1. rhombohedral BFO, +1% equibiaxial strain in (10-10): PBEsol+DMFT largest local d moment surviving at long times in the paramagnet 4.690 μB, maximum instantaneous local moment of a d shell 4.718 μB
2. Rb2CrBr4 (space group I4/mmm): PBEsol+DMFT largest local d moment surviving at long times in the paramagnet 3.968 μB, maximum instantaneous local moment of a d shell 4.035 μB
3. CsCl-type rhodium aluminide: PBEsol+DMFT largest local d moment surviving at long times in the paramagnet 0.032 μB, maximum instantaneous local moment of a d shell 1.120 μB, quasiparticle mass enhancement 1/Z 1.073
4. Cr3VSe3S3 (space group P1): PBEsol+DMFT (remark: not the ground state) largest local d moment surviving at long times in the paramagnet 3.130 μB, maximum instantaneous local moment of a d shell 3.353 μB
5. W3Mo intermetallic (space group P4/mmm): PBEsol+DMFT largest local d moment surviving at long times in the paramagnet 0.078 μB, maximum instantaneous local moment of a d shell 1.713 μB, quasiparticle mass enhancement 1/Z 1.028
6. Na2Ni3 intermetallic (space group C2/m): PBEsol+DMFT largest local d moment surviving at long times in the paramagnet 0.498 μB, maximum instantaneous local moment of a d shell 1.007 μB, quasiparticle mass enhancement 1/Z 3.112
7. MnCuZn6 intermetallic (space group P4/mmm), +2% equibiaxial strain in (001): PBEsol+DMFT largest local d moment surviving at long times in the paramagnet 2.756 μB, maximum instantaneous local moment of a d shell 3.023 μB
8. lithium niobite (LiNbO2), +2% equibiaxial strain in (10-10): PBEsol+DMFT largest local d moment surviving at long times in the paramagnet 0.032 μB, maximum instantaneous local moment of a d shell 1.512 μB